DFT results

K<sub>2</sub>SSe<sub>3</sub>SnTh [Pm] | r²SCAN+D3(BJ)-ATM (remark: doubtful: it includes the strain energy of another functional's geometry) | excess enthalpy over a mechanical mixture of P2/m K<sub>2</sub>ThSnSe<sub>4</sub> and P2/m K<sub>2</sub>ThSnS<sub>4</sub>: -3.621 meV per atom